First-principles data

At the PBEsol level, AgInTe$_{2}$ [P3m1] shows an average DOS within approximately ±0.2 eV of the Fermi level of 0.180 states/eV per atom and a ⟨v$_{F}$⟩ of 2.883 10⁵ m/s. According to HSE06, a BaMgCu$_{2}$(11$\bar{2}$0) slab [R$\bar{3}$m] (slab thickness = 6.8 Å) (remark: doubtful) has an average DOS within approximately ±0.2 eV of the Fermi level of 0.425 states/eV per atom.